DFT results

formula	space group	case	functional	remark	result
clean Si(111)-2×2 with adatoms	-	band of the antisymmetric Si-H stretch of SiH2 bonded to C and Si (one mode per cell) at the reacting site after the step SiH3CH3(g) → SiH2CH3* + H* (at an adatom and the nearest rest atom (bare Si and bare Si)), 1.5 nm² cell	rev-vdW-DF2	not checked against measurements; the product may have lower forms	infrared intensity (per cell, field normal to the surface) 0.1 km/mol
zinc-blende ZnS(110), with one H2S for each top Zn, a third of them split into SH and H	-	Zn atom (in C2H5Zn; bonded to C, and to 3 S of the surface) of the adsorbed product of the step S-H* + ZnEt2 → S-ZnEt* + C2H6, coverage 0.82 per nm²	PBEsol ΔSCF on r2SCAN+rVV10 geometries	not checked against measurements; the surface is metastable, as it has a lower form; the product may have lower forms	core-level Zn 2p3/2 binding-energy shift (relative to Zn bonded to 2 C in gaseous ZnEt2) -2.50 eV
the reactant complex of the gas-phase protolysis MoHCp2I + HI → MoCp2I2 + H2	-	singlet	ωB97X-D3(BJ)	-	Mo-H distance (bond that the reaction breaks) 1.67 Å; Mo-H Mayer bond order (bond that the reaction breaks) 0.79; H-I distance (bond that the reaction breaks) 1.63 Å; H-I Mayer bond order (bond that the reaction breaks) 0.89; Mo-I distance (bond that the reaction forms) 4.41 Å; Mo-I Mayer bond order (bond that the reaction forms) 0.04
aqueous reaction in which F⁻ breaks the Ge-Ge bond of the Ge model cluster GeH2(GeH3)-GeH3	-	6 more waters included explicitly, 1 mol dm⁻³ etchant, proceeds directly with no adduct	r2SCAN-D4/SMD//B3LYP-D4	this method missed its lab check; the change with temperature is unreliable; ωB97M-V's barriers for Ge and SiGe are far above those from measured etch rates	log10 of the Eyring rate per bond in s⁻¹ (80 °C, 1 mol/L of etchant) -9.3
ordered Hf0.5Zr0.5O2	Pc	Ti substituting for Hf complexed with Al substituting for Hf, ordered alloy, lowest-energy configuration for each charge state	r²SCAN	the pair may not be bound; the supercell may bias an open shell's anisotropy; not checked against measurements	lowest principal value of the elastic dipole (positive if it expands the crystal) (charge -3, Fermi level at the valence band top) -1.4 eV; middle principal value of the elastic dipole (positive if it expands the crystal) (charge -3, Fermi level at the valence band top) 2.4 eV; highest principal value of the elastic dipole (positive if it expands the crystal) (charge -3, Fermi level at the valence band top) 10.1 eV
the aqueous oxidation of the Si-P bond of SiH2(OH)-PH2 (a cluster model of phosphorus-doped silicon) by H2O2 with HF	-	3 further explicit waters, etchant at 1 mol/L, its parts already together, multistep oxidation	LC-ωPBE-D3(BJ)/SMD//B3LYP-D4	this method missed its lab check; the change with temperature is unreliable	log10 of the Eyring rate per bond in s⁻¹ (80 °C, 1 mol/L of preassociated etchant) -5.0
Ir(111), with a quarter layer of O in fcc hollows (2×2)	-	band of the bend of CH bonded to two C and Ru (mixed with the C-C stretch of CH bonded to two C and Ru; the highest in wavenumber of 6 such; 2 modes per cell) at the reacting site after the step RuCp2 → Ru(C5H5)* + C5H5*, 1.0 nm² surface cell	r2SCAN+rVV10	not checked against measurements; the product may have lower forms	infrared intensity (per cell, field normal to the surface) 0.2 km/mol
bixbyite indium oxide	Ia-3	Ti substituting for In complexed with Mg substituting for In, charge +1, spin 1/2, on the In site with 6 O at a mean 2.18 Å and the In site with 6 O at a mean 2.19 Å, about C1 symmetry, nucleus: O with 1 Ti at 1.93 Å, 1 In at 2.36 Å and 1 Mg at 2.48 Å, with the most spin	HSE06	a lower, rearranged state exists	principal ¹⁷O hyperfine value (smallest in size) 42.3 MHz; principal ¹⁷O hyperfine value (middle in size) 44.3 MHz; principal ¹⁷O hyperfine value (largest in size) -258 MHz; core-polarization part of the isotropic ¹⁷O hyperfine coupling 88.9 MHz
monoclinic zirconia	P2_1/c	Ti substituting for Zr complexed with Si substituting for Zr, charge +1, spin 1/2, about C1 symmetry, nucleus: Ti with 6 O at 1.81 to 2.29 Å, part of the defect, 4.85 Å from the atom with the most spin	r2SCAN on HSE06 geometries	not checked against measurements; a lower, rearranged state exists	quadrupole coupling eQVzz/h of ⁴⁷Ti 33.6 MHz
Si52N56H16 model of Si-rich a-SiN:H with 13% hydrogen content	-	reaction Si-Si + HCl → Si-Cl + H-Si of one molecule with one Si-Si bond, minimum over the sampled bonds of this type	rev-vdW-DF2 on r2SCAN+rVV10 geometries	barely checked against measurements; the glass is a bond-switching model; probably about 0.2 eV too low, to judge by coupled cluster on molecules; the molecule may have easier ways to react; the attacked bond doesn't fully break; a higher saddle may lie on the way	transition-state energy (relative to the free gas and the empty glass) 0.81 eV
reaction RhF6* → RhF5* + F* on Si-terminated MnP-type RhSi(011) (axes b < a < c) precovered with 20.2 Rh per nm²	-	supercell area of 1.58 nm²	rev-vdW-DF2	this method missed its lab check on clean surfaces' barriers	energy of the transition state relative to the gas-phase reactant -5.22 eV; energy of the transition state less that on the clean surface, both relative to the gas 0.85 eV
2H-molybdenum disulfide	P6_3/mmc	C substituting for S, 2H phase, experimental lattice constants, charge state -1, C_3v symmetry	RPBE	-	mean distance from C to 3 Mo neighbours (for the defect's C) 2.045 Å